DFT results

According to PW91, 3R-LiTiS₂ (remark: doubtful) has a net magnetization of 0.00 μB/atom.